First-principles data

1. gaseous Mn2(CO)10⁺, doublet, cation of: dimanganese decacarbonyl: ωB97X-D3(BJ) Hirshfeld charge on each Mn atom -0.02 e, least positive Hirshfeld charge on one carbonyl ligand 0.07 e, most positive Hirshfeld charge on one carbonyl ligand 0.13 e, Hirshfeld spin population on each Mn atom 0.34, lowest Hirshfeld spin population on one carbonyl ligand 0.00, highest Hirshfeld spin population on one carbonyl ligand 0.06